Calculated properties

We ran DFT (PBEsol) on a (001) film of CrRh2 (~11 Å thick) and found that its cell length a is 3.714 angstrom, its lattice parameter b is 3.714 angstrom, its average nearest-neighbour interatomic distance is 2.598 angstrom and its height difference Δz between the highest and lowest atoms is 9.412 angstrom.

We ran DFT (PBEsol) on the neutral Va(S) defect (4-fold site) in BiBrMnS2 (C2/m) (30-atom supercell, elemental reference states) (remark: not the ground state) and found that its formation energy is 2.1 eV.